hexagonal AlNiTb [P-62m] / r2SCAN / product of resistivity and electron mean free path along the least favourable axis 21.7 ×10⁻¹⁶ Ω m²
MgZrRhPd [F-43m] / r2SCAN / intensity reflection coefficient at 450 nm 45 % / intensity reflection coefficient at 550 nm 41 % / intensity reflection coefficient at 633 nm 40 % / intensity reflection coefficient at 650 nm 40 %
cubic SnRa$_{2}$ [Fm-3m] / r2SCAN + SOC / r2SCAN+SOC band gap 0.15 eV
Mn3GeN [Cmcm] / r2SCAN / magnitude of the N quadrupole coupling constant 0.471 MHz / maximum nitrogen nuclear quadrupole resonance (NQR) frequency 0.415 MHz
Ag2Pd2RhO6 [C2/m] / r2SCAN / N(E$_{F}$) 0.41 per eV per atom
tetragonal GaInPd$_{2}$Ba [P4/nmm] / r2SCAN / intensity reflection coefficient at 450 nm 45 % / intensity reflection coefficient at 550 nm 66 % / intensity reflection coefficient at 633 nm 68 % / intensity reflection coefficient at 650 nm 70 %
rhombohedral CaTlTeI [R3m] / r2SCAN+rVV10 shifted to the HSE06 gap / optical absorption edge at 1 μm⁻¹ (direct transitions only) 3.36 eV / calculated optical absorption onset relative to E$_{g}$ 0.72 eV / optical absorption edge at 10 μm⁻¹ (direct transitions only) 3.53 eV / absorption coefficient at 589 nm from direct transitions 0.00 per μm / theoretical maximum power conversion efficiency of a 0.5 μm thick solar cell from direct absorption 2.3 %
tetragonal CuPd$_{4}$Sc$_{5}$ [P4/mmm] / r2SCAN / real part of the dielectric function at 633 nm -4.6 / dielectric loss factor ε″ at 633 nm wavelength 5.3
orthorhombic Nb$_{2}$InF$_{11}$ [Ibam] / r2SCAN / splitting of the top two valence bands 0.01 eV
monoclinic Sn$_{3}$GaPd [C2/m] / r2SCAN / n(Pd 4d) per atom summed over filled states 9.3 / centroid of the occupied Pd 4d PDOS (E$_{F}$ = 0) -3.98 eV / n(Ga 4s) per atom summed over filled states 1.3 / centroid of the occupied Ga 4s PDOS (E$_{F}$ = 0) -5.99 eV / n(Ga 4p) per atom summed over filled states 1.9 / centroid of the occupied Ga 4p PDOS (E$_{F}$ = 0) -4.15 eV
cubic Co$_{4}$MnNb [F-43m] / r2SCAN + SOC / net spin magnetization 1.45 T
triclinic Au$_{8}$Cu$_{3}$Pd$_{8}$ [P-1] / r2SCAN / E$_{form}$ -0.10 eV atom⁻¹